Crystal; Space group; Theory; Wavelength (dip in reflectance) [nm]; Reflectance (dip in reflectance) [%]
Zr2GeAs3; P-4m2, tetragonal; r²SCAN; 620; 45
Ru3RhAl4; I4/mmm, tetragonal; r²SCAN; 590; 31
LiAg2ZnCl6; P1; r²SCAN; 440; 6
PdPtAu6; P4/mmm, tetragonal; r²SCAN; 520; 50
TiPd5Ag2; I4/mmm, tetragonal; r²SCAN; 740; 61
Ti4TaRh5; P4/mmm; r²SCAN; 480; 49
Mg8Rh2Ag; Cmmm; r²SCAN; 520; 56
Sr2Pd4SnSb3; P-4m2, tetragonal; r²SCAN; 450; 21
ErZnAl; P63/mmc, hexagonal; r²SCAN; 480; 31
Sc3PdGaAl2Ge2; Amm2; r²SCAN; 390; 46
Ag2MgCl5; C2/m, monoclinic; r2SCAN+rVV10; 420; 5
Ti2PtCu2AuZn2; P-4m2, tetragonal; r²SCAN; 440; 40
ScWRu2; P4/mmm, tetragonal; r²SCAN; 420; 52
Sc6Ir5In; Immm, orthorhombic; r²SCAN; 450; 30
BaPdAs; I41md, tetragonal; r2SCAN+rVV10; 410; 25
Nb12RhPt3; Pmmm, orthorhombic; r²SCAN; 600; 64